{"compound": "monoclinic Mg3Hf2TiN6 (100) surface", "space_group": "C2/m, No. 12", "system": "6.6 Å thick film", "method": "TASK", "ionization potential [eV]": 3.48}
{"compound": "rhombohedral MgCu2Se2 (11-20) surface", "space_group": "R-3m, No. 166", "system": "15.7 Å thick film", "method": "HSEsol", "ionization potential [eV]": 5.54}
{"compound": "orthorhombic SrPtH4 (001) surface", "space_group": "Immm, No. 71", "system": "14.0 Å thick film", "method": "DFT (PBEsol)", "ionization potential [eV]": 5.83}
{"compound": "hexagonal burnt lime (CaO)", "space_group": "P63/mmc, No. 194", "system": "(11-20) slab, 9.9 Å thick film", "method": "HISS", "ionization potential [eV]": 5.28}